1. amorphous SiO₂ surface with 4.1 OH groups per nm², band of the antisymmetric Si-O stretch of O bonded to two Si (mixed with the Si-O stretch of OH bonded to Si; the lower in wavenumber of 2 such; one mode per cell) at the reacting site after the step O-H* + O-SiMe2(NMe2)* → (O)2SiMe2* + HNMe2 (earlier: SiMe2(NMe2)2 binds at O-H and loses NMe2 as HNMe2), simulation cell of 1.5 nm²: rev-vdW-DF2 (remark: one small patch, and a learned potential made the glass; the product may have lower forms) d_avg of the bonds involved in the stretching mode 1.663 angstrom
2. clean Si(111)-2×2 with adatoms, band of the Si-H stretch of SiH bonded to four Si (one mode per cell) at the reacting site after the step PH3(g) → PH2* + H* (at an adatom and the nearest rest atom (bare Si and bare Si)), simulation cell of 1.5 nm²: r2SCAN+rVV10 (remark: the product may have lower forms) d_avg of the bonds involved in the stretching mode 1.496 angstrom, longitudinal Cartesian force constant between the bonded atoms 16.0 eV/Å²